Compound; Symmetry; System; Theory; Remark; Result
monoclinic Sr2AuBiO6; C2/m; under biaxial strain of +0.8% in the (010) plane; HISS; -; theoretical band gap 3.6 eV
tetragonal Ti3Pt2Ga; P4/mmm; -; LDA; -; theoretical band gap 0.0 eV
orthorhombic Cs2Na2HfTe4; C222; -; r2SCAN+D3(BJ); without LO-TO splitting; highest zone-center phonon frequency 228 cm-1
Mg3CdSSeTe2; Cm; -; HSEsol; -; theoretical smallest direct gap 2.272 eV